DFT results

| Crystal | System | Method | Remark | Result |
|---|---|---|---|---|
| non-crystalline HfO₂ with 6.7 surface OH groups per square nanometer | reaction O-H* + HfCl4 → O-HfCl3* + HCl at a full inhibitor layer of p-toluidine (bound by toluidine + OH* → C7H8N* + H2O; 4.2 per nm²), A = 1.19 nm² per cell | ωB97M-V//r²SCAN+rVV10 | not checked against measurements; one patch of a glass that a learned potential made; other bonds change too | energy of the adsorbed products relative to the separated reactants 0.03 eV; overall reaction energy, separated reactants to separated products 0.42 eV |
| methylated amorphous SiO₂ with 2.8 Si-CH₃/nm² and 1.4 OH/nm² (model of SiOCH) | bis(1-dimethylamino-2-propoxo)copper adsorbed, surface cell area 1.45 nm², p = 10 Pa | transition-state theory on ωB97M-V//r²SCAN+rVV10 | not checked against measurements; one patch of a glass that a learned potential made; the slab may have a lower form | log10 θeq of the intact molecule at 250 °C, neglecting reactions -2.0 |
| clean W(110) | tricarbonyl(cycloheptatriene)molybdenum adsorbed on a full inhibitor layer of ethanol (bound by EtOH → C2H5O* + ½ H2; 6.7 per nm²), surface cell area 1.48 nm², p = 10 Pa | transition-state theory on optB88-vdW//r²SCAN+rVV10 | not checked against measurements; with estimated vibrations | log10 θeq of the intact molecule at 250 °C, neglecting reactions -7.7 |
| clean Mo(110) | AlCl3 adsorbed on a full inhibitor layer of (dimethylamino)trimethylsilane (bound by SiMe3(NMe2) → SiC5H14N* + ½ H2; 2.0 per nm²), less one molecule per cell,, A = 1.54 nm² per cell | transition-state theory on r²SCAN+rVV10 | not checked against measurements; with estimated vibrations | Arrhenius Ea for molecular desorption at 250 °C 3.03 eV; base-10 logarithm of the Arrhenius A factor for non-dissociative desorption in s⁻¹ at 250 °C 16.9; log10 of the rate constant for non-dissociative desorption in s⁻¹ at 150 °C -19.2; log10 of the rate constant for non-dissociative desorption in s⁻¹ at 250 °C -12.3; log10 of the rate constant for non-dissociative desorption in s⁻¹ at 350 °C -7.6 |
| TiN (100), bare | reaction SiC3H9* + Cl* → SiC2H6Cl* + CH3* at a full inhibitor layer of chlorotrimethylsilane (bound by SiMe3Cl → SiC3H9* + Cl*; 2.2 per nm²), A = 1.78 nm² per cell | transition-state theory on r²SCAN+rVV10 | this method missed its lab check on layers' densities and losses; with estimated vibrations | activation energy of the forward reaction from the local Arrhenius slope at 250 °C 1.04 eV; log10 A_fwd (pre-exponential in s⁻¹, T = 250 °C) 13.4; common logarithm of the forward-reaction rate coefficient in s⁻¹ at 250 °C 3.4; base-10 logarithm of the per-site forward rate in s⁻¹ at 250 °C, assuming no reverse reaction 3.4 |
| clean Cu(100) | Mo(CO)6 adsorbed, A = 1.01 nm² per cell | optB88-vdW//r²SCAN+rVV10 | not checked against measurements | adsorption energy for molecular (undissociated) adsorption, negative if favourable -0.44 eV |
| amorphous MoO3 with 4.1 OH per nm² (a model of molybdenum's native oxide) | reaction Ru(EtCp)2 → C14H17Ru* + H* (by C-H scission; Ru(EtCp)2 = bis(ethylcyclopentadienyl)ruthenium) at a full inhibitor layer of acetic acid (bound by AcOH + OH* → C2H3O2* + H2O; 4.1 per nm²), less one molecule per cell,, 1.46 nm² cell | r²SCAN+rVV10 | not checked against measurements; a structure isn't fully relaxed; one patch of a glass that a learned potential made; the reference layer relaxed to a lower form | energy of the adsorbed products relative to the separated reactants -0.49 eV |
| amorphous Si3N4 with 4.3 NH2 and 4.3 NH per nm², carrying the product of N-H* + Ru(acac)3 → N-Ru(acac)2* + Hacac | reaction Ru(acac)2* + H2 → RuH(acac)* + Hacac, A = 2.33 nm² per cell | optB88-vdW//r²SCAN+rVV10 | not checked against measurements; a higher saddle may lie on the way; an approximate top, which may be no true saddle; its edge-sharing tetrahedra may be unusually reactive; one patch of a glass that a learned potential made; the slab has a lower form | activation energy from the adsorbed state 1.26 eV; transition-state level, with the zero of energy at the separated reactants 1.15 eV |
| bare NiAl(110) | bis(ethylcyclopentadienyl)ruthenium adsorbed, 0.92 nm² cell | r²SCAN+rVV10 | not checked against measurements; crowded by its periodic images | adsorption energy for molecular (undissociated) adsorption, negative if favourable -0.92 eV |
| Ru(0001) with 1 ML of H in fcc hollow sites | tricarbonyl(2,3-dimethylbutadiene)ruthenium adsorbed, surface cell area 1.01 nm², p = 10 Pa | transition-state theory on optB88-vdW//r²SCAN+rVV10 | not checked against measurements; another reaction may be faster | log10 θeq of the intact molecule at 250 °C, neglecting reactions -7.2 |
| clean c-TaN(100), distorted | reaction Ru(EtCp)(NC4H4) → Ru(NC4H4)* + EtCp* (Ru(EtCp)(NC4H4) = (ethylcyclopentadienyl)(pyrrolyl)ruthenium), A = 1.54 nm² per cell | r²SCAN+rVV10 | not checked against measurements; a structure isn't fully relaxed; the ideal slab's distortion is peculiar to this cell | ΔE, separated reactants → adsorbed products, annealed surface -2.77 eV |
| non-crystalline InGaZnO₄ with 6.9 surface OH groups per square nanometer | reaction Hf(OtBu)4 → Hf(OtBu)3* + OtBu* (with one of the surface's OH pulled off it and onto the Hf in the product's settled form; Hf(OtBu)4 = tetrakis(tert-butoxo)hafnium), A = 2.33 nm² per cell | ωB97M-V//r²SCAN+rVV10 | r2SCAN+rVV10 missed its lab check on barriers; a lower path may exist; one patch of a glass that a learned potential made; the slab has a lower form | transition-state level, with the zero of energy at the separated reactants -1.20 eV |
| hydroxylated hexagonal La2O3(0001), with 10.0 OH per nm² | tetrakis(dimethylamido)hafnium adsorbed, 1.20 nm² cell, gas at 10 Pa | transition-state theory on rev-vdW-DF2//r²SCAN+rVV10 | not checked against measurements; includes a rearrangement of the surface; the slab has a lower form; the surface has many forms, and lower ones may exist | log10 θeq of the intact molecule at 250 °C, neglecting reactions -7.7 |
| Si0.5Ge0.5(100)-(2×1), with one H on each dimer atom | reaction Ge-H* + HfCp(NMe2)3 → Ge-Hf(C5H5)(NMe2)2* + HNMe2 (HfCp(NMe2)3 = (cyclopentadienyl)tris(dimethylamido)hafnium), 1.22 nm² cell | ωB97M-V//r²SCAN+rVV10 | not checked against measurements; one random arrangement of the alloy | energy of the adsorbed products relative to the separated reactants -1.19 eV; overall reaction energy, separated reactants to separated products -0.63 eV; ΔE_des (gaseous product) 0.57 eV |
| bare CoSi2(111), ending in a Si-Co-Si trilayer | reaction [C6H5N]H* + Hf(NMe2)4 → [C6H5N]Hf(NMe2)3* + HNMe2 (Hf(NMe2)4 = tetrakis(dimethylamido)hafnium) at a full inhibitor layer of aniline (bound by aniline → C6H6N* + H*; 3.6 per nm²), less one molecule per cell,, 1.10 nm² cell | r²SCAN+rVV10 | an unconfirmed saddle | shorter of the two reacting H-N distances at the TS 1.26 angstrom; larger reactive H-N separation at the transition state 1.38 angstrom; shorter of the two reacting Hf-N distances at the TS 2.16 angstrom; larger reactive Hf-N separation at the transition state 3.84 angstrom |
| bare Ru(0001) vs. bare amorphous Al₂O₃ | initial uptake of tricarbonyl(trimethylenemethane)ruthenium with no inhibitor, gas-phase precursor at a pressure of 10 Pa | transition-state theory on rev-vdW-DF2//r²SCAN+rVV10 (no better than guessing on published processes) | this method missed its lab check on sticking probabilities; first steps on ideal surfaces, not a film's selectivity; one patch of a glass that a learned potential made; the limits are for a further step that takes 1 s or no time; this approach missed its lab check on selectivity; uptake on Ru(0001) may be too high | lower bound on log10[r(Ru(0001))/r(bare Al₂O₃)] at 150 °C 0.7; lower bound on log10[r(Ru(0001))/r(bare Al₂O₃)] at 250 °C 1.6; lower bound on log10[r(Ru(0001))/r(bare Al₂O₃)] at 350 °C 2.2; log10 uptake-rate ratio Ru(0001) / bare Al₂O₃, upper limit, at 150 °C 6.7; log10 uptake-rate ratio Ru(0001) / bare Al₂O₃, upper limit, at 250 °C 6.1; log10 uptake-rate ratio Ru(0001) / bare Al₂O₃, upper limit, at 350 °C 5.7 |
| bare NiSi(010) surface, indexed in Pnma with b as the shortest axis | reaction Hf(NEtMe)4 → HfC9H24N3* + C3H8N* (Hf(NEtMe)4 = tetrakis(ethylmethylamido)hafnium), A = 2.26 nm² per cell | RPBE//r²SCAN+rVV10 | not checked against measurements; the slab has a lower form | energy of the adsorbed products relative to the separated reactants 0.42 eV |